Simulation summary

Task: estimate the r2SCAN result for the 8 O atoms (those within 4 Å of the defect) at interstitial H (charge -1; as H on metal; nearest metals In at 1.7 Å, Zn at 2.7 Å, In at 2.7 Å, Zn at 3.9 Å and Ga at 3.9 Å) in low-density a-InGaZnO$_4$ model with ρ = 5.53 g·cm⁻³ (remark: not checked against measurements; a learned potential made the glass; usually not the lowest form at this charge; includes a lasting rearrangement of the glass; without the cell's charged background, about 0.2 eV higher per unit of positive charge).
Answer: mean initial-state ΔE$_B$(O 1s) relative to the same atoms with no defect -0.04 eV